compound & symmetry & system & functional & Bader charge of the H atom (defect charge +2) [e] & Bader charge of the H atom (defect charge 0) [e] & Bader charge of the H atom (defect charge -1) [e] & Bader charge of the H atom (defect charge -2) [e] \\
\hline
Al3InP4 & P-43m & P-site H, alloy with ordered site occupancies & r²SCAN & -0.69 & -0.83 & -0.84 & -0.77 \\